DFT results

When LiHfRhPb [F-43m] is calculated with DFT-PBEsol, the bulk modulus is 132 GPa. We ran PET-OMAD-S (machine-learned potential) on Nb2TiMo [F-43m] and found that its ΔE$_{f}$ is -0.02 eV/atom. We ran DFT-PBEsol on MnSrBaTeO$_{6}$ [F$\bar{4}$3m, no. 216] (remark: not the ground state) and found that its net spin moment is 0.50 Bohr magnetons per atom. We ran DFT (LDA) on Li4Ba2Ca2SbAs3 [Cm] (remark: doubtful: it includes the strain energy of another functional's geometry) and found that its ΔE$_{f}$ is -1.04 eV/atom.